| Formula | System | Functional | Remark | Result |
|---|---|---|---|---|
| Si3N4/Al0.25Ga0.75N system (polar Al0.25Ga0.75N orientations) | N atom (bonded to 1 N at 1.53 Å and 2 Si at 1.81 to 1.86 Å; 0.0 Å from the defect's centre; 3.4 Å into the amorphous Si3N4 from the interface at the N face (000-1) of Al0.25Ga0.75N) at an N dangling bond (backed by two Si) (charge +1; 3.4 Å into the amorphous Si3N4 from the interface at the N face (000-1) of Al0.25Ga0.75N) in a stack | PBEsol ΔSCF on HSE06 geometries | atoms' shifts narrowly missed their lab check; one small model of the interface; the defect has rebonded away from its first site; includes this model's interface dipole | core-level N 1s binding-energy shift (relative to the mean line inside the Al0.25Ga0.75N without the defect) 1.86 eV; initial-state part of the N 1s shift (relative to the mean line inside the Al0.25Ga0.75N without the defect) 1.62 eV; final-state (screening) part of the N 1s shift (relative to the mean line inside the Al0.25Ga0.75N without the defect) 0.24 eV |
| Si3N4/GaN system (polar GaN orientations) | N atom (bonded to 1 H at 1.01 Å and 3 Ga at 1.95 to 1.96 Å; bonded to the added H; 6.2 Å into the GaN from the interface at the N face (000-1) of GaN) at interstitial H (charge +1; 5.2 Å into the GaN from the interface at the N face (000-1) of GaN) in a stack | PBEsol ΔSCF on HSE06 geometries | atoms' shifts narrowly missed their lab check; one small model of the interface | core-level N 1s binding-energy shift (relative to the mean line inside the GaN without the defect) 1.13 eV; initial-state part of the N 1s shift (relative to the mean line inside the GaN without the defect) 0.76 eV; final-state (screening) part of the N 1s shift (relative to the mean line inside the GaN without the defect) 0.37 eV |